DFT results

r2SCAN+U+rVV10 shifted to the HSE06 gap run on Tl₅CoCl₈ (I-4m2) finished: calculated absorption threshold measured from the band-gap energy = 0.07 eV, lowest photon energy with direct absorption coefficient α_dir ≥ 10 μm⁻¹ = 1.72 eV, direct optical absorption coefficient α at λ = 589 nm = 16 per μm, limiting efficiency of a 0.5-micrometre-thick solar cell based on the direct absorption spectrum = 28.6 %
r2SCAN run on Cr₃GeN (P-42₁m) finished: magnetic moment = 0.00 μB per atom
r2SCAN+rVV10 run on EuCl₃ (P2₁/m) finished: formation energy relative to the convex hull = 31 meV atom⁻¹, E_coh per atom = 3.95 eV atom⁻¹, ρ = 4.37 g/cc [measured: EuCl3 (hexagonal, P63/m): density = 4.41 g/cm³ (298 K, X-ray density)]
r2SCAN run on Cu₃Se₂Cl₂ (P2/m) finished: average Bader volume of Cu = 13.8 Å³, average Bader volume of Se = 24.5 Å³, average Bader volume of Cl = 24.9 Å³
r2SCAN run on SrPtGe₂Si (I4mm) finished: unscreened Drude ħω_p = 5.06 eV, smallest eigenvalue of the unscreened plasma frequency tensor = 4.52 eV, lowest-energy plasmon = 14.57 eV, plasmonic figure of merit −ε′/ε″ at 633 nm = 0.18, solar absorptance of an opaque sample = 42 %, light transmittance τv of a 10 nm layer = 34 %
r2SCAN run on Cu4HfS4 (I-42m) finished: electron band mass = 0.57 m0
r2SCAN run on Sr₂Ir₃PdGe₄ (P-4m2) finished: shear modulus = 27.5 GPa, elastic modulus (E) = 77.0 GPa, Poisson coefficient = 0.40, ρ = 10 g/cc, B = 125 GPa, universal anisotropy index (5G_V/GR + KV/KR − 6) = 2.5
r2SCAN run on Cu₂Au₃Zn (Cmmm) finished: spectral position of the reflectivity minimum = 410 nm, dip reflectivity R_dip = 43 %
r2SCAN run on Ti₆Al₂N (P-3m1) finished: magnitude of the Al quadrupole coupling constant = 0.913 MHz, max. NQR freq. (Al) = 0.274 MHz, main component Vzz of the EFG tensor at N = -0.53 ×10²¹ V/m², (Vxx − Vyy)/Vzz at the N site = 0.00, magnitude of the N quadrupole coupling constant = 0.263 MHz, max. NQR freq. (N) = 0.197 MHz
r2SCAN run on Y₂Ag₃Al₅ (Ibam) finished: unscreened Drude ħω_p = 4.20 eV, smallest eigenvalue of the unscreened plasma frequency tensor = 4.02 eV, lowest-energy plasmon = 12.94 eV, solar absorptance of an opaque sample = 40 %, light transmittance τv of a 10 nm layer = 29 %, spectral extent of optical hyperbolicity = 0.00 eV
r2SCAN run on Nb₂RuPdSn₂ (I-42d) finished: n(Sn 5s) per atom summed over filled states = 1.3, band center ε_5s − E_VBM of occupied Sn states = -7.61 eV, n(Sn 5p) per atom summed over filled states = 2.9, band center ε_5p − E_VBM of occupied Sn states = -2.56 eV
r2SCAN run on Y₂Ir₅GeB₂ (P4/mbm) finished: average Bader volume of Y = 12.2 Å³, average Bader volume of Ir = 18.2 Å³, average Bader volume of Ge = 13.7 Å³, average Bader volume of B = 7.3 Å³